Simulation summary

CsKNa₂Te₂ in P-3m1, #164, (10-10) facet, 9.3 Å thick film
functional: HSE06
electron affinity: 2.30 eV